Crystal; Space group; Theory; Result
VTe5; Cmcm; r2SCAN+rVV10; "nearest-neighbour spacing d(Te–Te) 2.66 angstrom; shortest V–Te distance 2.83 angstrom"
Cs2Mo5O16; C2/c; DFT (r2SCAN); theoretical minimum direct band gap 3.33 eV